First-principles data

Formula, Case, Method, Monoclinic β angle [°], Volume per cation [Å³]
"monoclinic ZrO2:Al (P21/c), 12.5% cation-site substitution, compensating V_O on 3.12% of the O sites, dopants clustered on neighbouring sites", "relaxed lattice, Zr28Al4O62 simulation cell", r2SCAN+rVV10, 99.9, 34.23
dual cation-doped m-Hf0.5Zr0.5O2 (P21/c) with Al on 6.25% and Ti on 3.12% of cation sites and charge-compensating vacancies on 1.56% of O sites, "stress-free, Zr15Hf14Al2TiO63 SQS supercell, one configuration", r2SCAN+rVV10, 99.2, 34.36
monoclinic (P21/c) ZrO2 with N on 1.56% of the anion sites and H on 1.56% of the anion sites, "relaxed lattice, Zr32O62NH simulation cell", r2SCAN+rVV10, 99.3, 35.09